Computed values

Within r2SCAN+rVV10, CsHg$_2$AuCl$_8$ (P$\bar{1}$) is found to have a Cs-site V$_{zz}$ of -10.6 ×10²¹ V/m², an asymmetry parameter of the electric field gradient at Cs of 0.82, a size of the Cs NMR quadrupolar coupling C$_Q$ of 0.880 MHz and a Cs NQR frequency ν$_{NQR}$ (highest line) of 0.175 MHz.